Computed values

## CoPd5Si3 in I-4m2, no. 119
GGA-PBEsol results
bulk modulus K: 187 GPa

## TaMnAl2 in P4/mmm, no. 123
GGA-PBEsol results
remark: without LO-TO splitting
highest phonon wavenumber at q = 0 (without LO–TO splitting): 344 cm^-1

## TlBiSTe in R3m, no. 160
HSE results
V/N: 31 A^3/atom

## NbMo3CN3 in P3m1, no. 156, +2.4% equibiaxial strain in (0001), other strain components zero
DFT-LDA results
density of electronic states g(E) within roughly 0.2 eV on either side of the Fermi level: 0.372 states/eV per atom

## Hf2ZrCo4Ge2Si2 in Immm, no. 71
PET-OMat-S (machine-learned potential) results
lowest zone-center optical phonon frequency (negative if imaginary): 64.86 cm^-1

## Au2CdGeS3Se in Cm, no. 8
PET-OMat-S (machine-learned potential) results
remark: doubtful: the cell is unstable against strain in DFT
VRH shear modulus G: 9.99 GPa
isotropic Young's modulus in the Voigt–Reuss–Hill (VRH) scheme: 26.14 GPa
Poisson's ratio from the Hill-averaged bulk and shear moduli: 0.309
longitudinal wave velocity of the polycrystalline aggregate: 2.398 km/s
polycrystalline transverse sound velocity: 1.262 km/s
Θ_D (elastic): 143.7 K

## chalcopyrite AgAlS2
MS2 results
remark: doubtful: it includes the strain energy of another functional's geometry
ΔH_f: -0.8 eV atom⁻¹

## VTe in Cmcm, no. 63, under biaxial strain of -2% in the (001) plane
HSE results
maximum local spin moment: 2.472 μB

## Ca2Lu3ScO8 in Cm
r2SCANh results
V/N: 13 A^3/atom

## Sr2Cu3O5 in Cmmm, no. 65, uniaxially strained by +1.6% along [100]
r2SCAN+SOC results
V/N: 13 A^3/atom

## AgCu3 in Pmmn, no. 59, fixed AgAl3 cell
DFT-LDA results
theoretical electronic band gap: 0.0 eV

## MnCo3Al2Ga2 in P4/mmm, no. 123, P4/mmm-type order, 17% pairs of dissimilar atoms
OFR2 results
net spin moment: 0.3 μB/atom

## Hf5TaVC3 in P3m1, no. 156, external pressure of 4.5 GPa
PBEsol+DMFT results
maximum long-time d-shell magnetic moment in the paramagnetic phase: 1.372 μB
instantaneous d-shell moment (maximum over sites): 2.310 μB
QP mass enhancement: 1.704

## V2MoO8 in Cmm2, no. 35, uniaxially strained by +1.5% along [100]
DD-r2SCANH results
theoretical smallest direct gap: 2.681 eV

## YGa3 in Pm-3m, no. 221, under biaxial strain of -1% in the (001) plane
PET-MAD-S 1.6 (machine-learned potential) results
V/N: 19 A^3/atom

## cubic Laves phase YCo2 in Fd-3m
HSE results
density of electronic states g(E) within roughly 0.2 eV on either side of the Fermi level: 0.374 states/eV per atom
spin polarisation of the electronic states near the Fermi level: -46.05 %
maximum local spin moment: 1.476 μB

## CsIBr in Cm
GGA-PBEsol results
remark: doubtful
harmonic mean of the directional hole effective masses: 0.378 mₑ

## Rb2CuCl3 in I4/mmm
r²SCAN results
ΔH_f: -1.5 eV atom⁻¹

## La3RhAl3Sn2 in P-62m, no. 189
r²SCAN results
V/N: 25 A^3/atom

## BiSb3P4Te4 in P1, no. 1
rVV10 results
lowest zone-center optical phonon frequency (negative if imaginary): 23.27 cm^-1

## CmO2 in Fm-3m, no. 225, under biaxial strain of -1% in the (111) plane
HSE results
maximum local spin moment: 6.046 μB

## C12H6S6 in C2/c, no. 15
rVV10 results
average electron effective mass: 2.70 mₑ

## Ag5SnSb in P4/mmm, no. 123
optPBE-vdW results
V/N: 22 A^3/atom

## Co3Ni2 in P4/mmm, no. 123, under biaxial strain of +1.5% in the (110) plane
HSE03 results
theoretical electronic band gap: 0.0 eV

## Zn7MgSe7Te in P3m1, no. 156
GGA-PBEsol results
V/N: 24 A^3/atom

## D022 VAl3 in I4/mmm, no. 139, under biaxial strain of +1% in the (110) plane
TPSS results
V/N: 15 A^3/atom

## C4H4N6Te5 in P21/c, no. 14
rVV10 results
remark: without LO-TO splitting
highest phonon wavenumber at q = 0 (without LO–TO splitting): 3503 cm^-1

## Cd3HgS2Se2 in R3m, no. 160
Stillinger-Weber (force field) results
single-crystal elastic constant C44: 29.07 GPa
Poisson's ratio from the Hill-averaged bulk and shear moduli: 0.271
longitudinal wave velocity of the polycrystalline aggregate: 4.106 km/s
polycrystalline transverse sound velocity: 2.301 km/s
Θ_D (elastic): 256.4 K

## InAl4As4Sb in R3m, no. 160, under biaxial strain of +1% in the (0001) plane
HSE results
average electron effective mass: 0.11 mₑ

## Hf3Ru2Ni in I4/mmm, no. 139, I4/mmm-type order, 67% pairs of dissimilar atoms
MACE-MPA-0 (machine-learned potential) results
VRH shear modulus G: 58.06 GPa
isotropic Young's modulus in the Voigt–Reuss–Hill (VRH) scheme: 156.6 GPa
largest normal-mode wavenumber at the simulation cell's Brillouin-zone center: 184.0 cm^-1
total energy with respect to the P4/mmm-ordered phase: 25.46 meV atom⁻¹
Poisson's ratio from the Hill-averaged bulk and shear moduli: 0.348
longitudinal wave velocity of the polycrystalline aggregate: 4.353 km/s

## CuAlSe2 in Pmn21
GGA-PBEsol results
density of electronic states g(E) within roughly 0.2 eV on either side of the Fermi level: 0.022 states/eV per atom
VRH shear modulus G: 26.03 GPa
isotropic Young's modulus in the Voigt–Reuss–Hill (VRH) scheme: 69.16 GPa
Poisson's ratio from the Hill-averaged bulk and shear moduli: 0.329
longitudinal wave velocity of the polycrystalline aggregate: 4.611 km/s
polycrystalline transverse sound velocity: 2.330 km/s

## CS2 in Pnma, no. 62
r2SCAN0 results
theoretical electronic band gap: 5.1 eV